Computed values

With non-spin-polarized r²SCAN+rVV10//rev-vdW-DF2 in VASP, we obtain for the reaction CHCHCHCCHO* + O* → CCHCHCCHO* + OH* on Ir(111) (remark: the same calculation in rev-vdW-DF2 missed its lab check; these minima needn't be the lowest) a forward activation energy from the local minimum immediately preceding the transition state of 1.264 eV and a barrier of the reverse reaction from the nearest minimum on the product side of the transition state of 1.026 eV.